## SrAu2F8 in I422, holes
HSE06 with spin–orbit coupling results
remark: The holes are so heavy that they may hop rather than move in bands, which the calculation assumes
600 K Seebeck coefficient when doped to 1e+18 carriers per cubic centimeter: 855 uV/K
600 K Seebeck coefficient when doped to 1e+19 carriers per cubic centimeter: 656 uV/K
600 K Seebeck coefficient when doped to 1e+20 carriers per cubic centimeter: 458 uV/K
600 K Seebeck coefficient when doped to 1e+21 carriers per cubic centimeter: 260 uV/K

## Ca5Ge3 in I4/mcm, electrons
r2SCAN with spin–orbit coupling results
remark: The undoped crystal's own electrons and holes change the coefficient by 10 μV/K or more up to 10²⁰ per cm³ at 300 K, up to 10²⁰ at 600 K and up to 10²⁰ at 900 K, and the second set's often at heavier doping and lower temperature too. Those values hang on the overlap, and on giving electrons and holes the same relaxation time. r2SCAN can close a real gap. HSE06 gives these bands no gap
600 K Seebeck coefficient when doped to 1e+18 carriers per cubic centimeter: -32 uV/K
600 K Seebeck coefficient when doped to 1e+19 carriers per cubic centimeter: -32 uV/K
600 K Seebeck coefficient when doped to 1e+20 carriers per cubic centimeter: -39 uV/K
600 K Seebeck coefficient when doped to 1e+21 carriers per cubic centimeter: -49 uV/K

## alpha-TeO₂, n-type conduction
r2SCAN with spin–orbit coupling results
600 K Seebeck coefficient when doped to 1e+18 carriers per cubic centimeter: -738 uV/K
600 K Seebeck coefficient when doped to 1e+19 carriers per cubic centimeter: -539 uV/K
600 K Seebeck coefficient when doped to 1e+20 carriers per cubic centimeter: -342 uV/K
600 K Seebeck coefficient when doped to 1e+21 carriers per cubic centimeter: -153 uV/K

## Na₅ReO₆ in C2/m, no. 12, hole-type charge carriers
HSE06 with spin–orbit coupling results
remark: The holes are so heavy that they may hop rather than move in bands, which the calculation assumes
600 K Seebeck coefficient when doped to 1e+18 carriers per cubic centimeter: 915 uV/K
600 K Seebeck coefficient when doped to 1e+19 carriers per cubic centimeter: 717 uV/K
600 K Seebeck coefficient when doped to 1e+20 carriers per cubic centimeter: 518 uV/K
600 K Seebeck coefficient when doped to 1e+21 carriers per cubic centimeter: 319 uV/K